Calculated properties

Q: What does r²SCAN-D4//ωB97X-D3(BJ) give for Ir(hfac)(CO)2 + Si2H6 → Ir(SiH3)2(hfac)(CO)2 (gas phase, oxidative addition) (hfac: hexafluoroacetylacetonate) (remark: the same calculation in ωB97M-V missed its lab check on transition metals' reaction enthalpies)?
A: The reaction enthalpy at 298 K is -66.7 kJ/mol.

Task: estimate the PW6B95-D3(BJ)//ωB97X-D3(BJ) result for Hf(CH3O)4 + N2H4 → Hf(NH2NH)(CH3O)3 + CH3OH (gas-phase protonolysis) (remark: the same calculation in ωB97M-V missed its lab check on transition metals' reaction enthalpies).
Answer: reaction enthalpy at 298 K 43.0 kJ/mol

Q: What does PW6B95-D3(BJ)//ωB97X-D3(BJ) give for the insertion channel of the gas-phase SiHCl + Ta(CH3)3Cl2 reaction leading to Ta(SiHClCH3)(CH3)2Cl2 (remark: the same calculation in ωB97M-V missed its lab check on transition metals' reaction enthalpies)?
A: The reaction enthalpy at 298 K is -212.3 kJ/mol.

Task: estimate the r²SCAN-D4//ωB97X-D3(BJ) result for the Al(C2H4)(C2H5)2 + NH3 abstraction channel of the gas-phase Al(C2H5)3 + NH2 reaction.
Answer: reaction enthalpy at 298 K -90.3 kJ/mol

Q: What does ωB97M-V//ωB97X-D3(BJ) give for the gas-phase ligand-exchange reaction RuF5 + SiH2I2 → RuF4I + SiH2FI (remark: not checked against measurements)?
A: The reaction enthalpy at 298 K is -169.8 kJ/mol, the Gibbs energy of reaction at 100 °C and 1 bar is -171.7 kJ/mol, the Gibbs energy of reaction at 200 °C and 1 bar is -172.3 kJ/mol, the Gibbs energy of reaction at 300 °C and 1 bar is -172.8 kJ/mol and the Gibbs energy of reaction at 400 °C and 1 bar is -173.3 kJ/mol.

Q: What does PBE0-D3(BJ)//ωB97X-D3(BJ) give for the gas-phase abstraction Ni(EtCp)2 + F → Ni(cyclo[C(CHCH3)CHCHCHCH])(EtCp) + HF (remark: the same calculation in ωB97M-V missed its lab check on transition metals' reaction enthalpies)?
A: The reaction enthalpy at 298 K is -215.9 kJ/mol.

Task: estimate the PW6B95-D3(BJ)//ωB97X-D3(BJ) result for Ga(C2H5)3 + HBr → Ga(C2H5)2Br + C2H6 (gas-phase protonolysis).
Answer: reaction enthalpy at 298 K -177.5 kJ/mol

Task: estimate the PBE0-D3(BJ)//ωB97X-D3(BJ) result for the gas-phase ligand exchange Ru(CH3)Cl3 + Al(CH3)3 → Ru(CH3)2Cl2 + Al(CH3)2Cl (remark: not checked against measurements; a ground state's spin is unsure).
Answer: reaction enthalpy at 298 K -127.0 kJ/mol